[r2SCAN+rVV10 with independent particles and r2SCAN+rVV10's gap, where absorption reaches 1 per μm] caesium hexafluorobromate (No. 148), gap: own, wavelength: 589, thickness: 500: photon energy at which absorption reaches 1 per μm = 4.30 eV
[r2SCAN+rVV10 with independent particles and r2SCAN+rVV10's gap, where absorption reaches 1 per μm] BaTl2S2 (No. 166) (remark: by direct transitions alone, 0.46 eV above the indirect gap): photon energy at which absorption reaches 1 per μm = 2.38 eV